LDA predicts that the (100) surface of HfNb2TiO8 (Cmm2) (10.1 Å film) (remark: doubtful) has a work function of 4.61 eV. HSE06 predicts that TaVB4(11-20) surface (P6/mmm, #191) (4.6 Å thin film) has a work function of 5.31 eV.